Q: What does r2SCAN with HSE06 band edges give for F incorporated on the O sublattice ($\mathrm{F_{O}}$) in KTP-type RbTiO(PO$_{4}$) (4a site at (0.22, 0.55, 0.68))?
A: The full width at half maximum of the emission band at 300 K for hole capture at charge 0 is 0.57 eV.

Task: estimate the r2SCAN meta-GGA result for the (100) surface of RhSbO4 (I41md) (ending in O over RhSbO2, from the bulk band edges).
Answer: VBM depth below vacuum 6.48 eV

Q: What does r2SCAN+rVV10 give for a substitutionally disordered alloy of Sn$_{0.255}$Pb$_{0.745}$S (No. 225)?
A: The volume is 25.9 Å³/atom.

Q: What does r2SCAN with HSE06 band edges give for the S self-interstitial ($\mathrm{S_{i}}$) in 15R-ZnS (in the growth environment that most promotes this defect)?
A: The defect formation energy at mid-gap is 2.30 eV.

Task: estimate the r2SCAN meta-GGA result for the (100) surface of MnPt7 (Fm-3m) (ending in MnPt3 over 4 Pt and, on the other side, ending in 4 Pt over MnPt3).
Answer: surface energy averaged over both terminations 2.09 J/m² and mean direction-averaged surface stress (tensile positive) 2.9 N/m

Task: estimate the DD-RSH-CAM result for Te vacancy in AgCuAl2Te4 (I-4).
Answer: ε(2+/0) − E$_{v}$ 0.46 eV, E$_{c}$ − ε(2+/0) 2.08 eV, ε(0/-) − E$_{v}$ 1.37 eV, E$_{c}$ − ε(0/-) 1.18 eV, ε(-/2-) − E$_{v}$ 1.77 eV and E$_{c}$ − ε(-/2-) 0.77 eV

Q: What does r2SCAN+rVV10 give for the (001) surface of C$_{12}$H$_{8}$MnN$_{4}$S$_{2}$ (No. 15) (terminated by S over C and H, from the bulk band edges)?
A: The VBM depth below vacuum is 5.74 eV.

Task: estimate the r2SCAN with HSE06 band edges result for the Ca self-interstitial ($\mathrm{Ca_{i}}$) in Ca$_{4}$NiO$_{6}$ (No. 167) (assuming phase equilibrium with the bulk decomposition products) (remark: further charges may be stable).
Answer: formation energy at the VBM for charge state +2 2.17 eV and formation energy at the VBM for charge state +1 4.05 eV